First-principles data

Compound  Symmetry  System  Method  DOS within ~0.4 eV of EF [states/eV per atom]
Sr3Pt7Au2  C2/m, no. 12  point defect Cd_Au, 1 in every 6 substituted  HISS  0.383
Ga2AsSb  P2_1, no. 4  -  LDA  0.388